Simulation summary

With HSEsol, we obtain for Ba2Cl2O2Pd (I4/mmm, tetragonal) a net magnetization of 0.00 Bohr magnetons per atom.
With r²SCAN, we obtain for Br2Cu2La3 (P-6m2, hexagonal) a net magnetization of 0.00 Bohr magnetons per atom.